Computed values

* perovskite-type SrHfO3 in which carbon replaces 1 of the hafnium atoms in 8 formula units, sp. gr. P1, zero external stress: DFT-PBEsol (remark: not checked against measurements) calculated band gap 4.3 eV